InAs [F-43m], tensile axis ∥ [100], all other σ$_{ij}$ = 0 by r²SCAN => length of the most stretched In–As bond at 0% tensile strain 2.646 Å, length of the most stretched In–As bond at 1% tensile strain 2.648 Å, length of the most stretched In–As bond at 2.5% tensile strain 2.653 Å, length of the most stretched In–As bond at 5% tensile strain 2.662 Å, length of the most stretched In–As bond at 7.5% tensile strain 2.673 Å, length of the most stretched In–As bond at 10% tensile strain 2.685 Å